Simulation summary

Compound	Case	Theory	Remark	Energetically favoured charge state with EF at the top of the In₀.₅Ga₀.₅As valence band [e]	Stable charge state at the CBM of In₀.₅Ga₀.₅As [e]
V_In centre in the near-interface region of Al₂O₃ on cation-terminated In₀.₅Ga₀.₅As(001)	0.3 Å into the In0.5Ga0.5As from interface 2, the lower cation-terminated (001) face of In0.5Ga0.5As against Al2O3, at a site bonded to 2 As + 3 O	HISS	one site in one model; shallow levels aren't counted; the defect moves or rebonds away from this site; includes a wider rearrangement of the stack	1	-1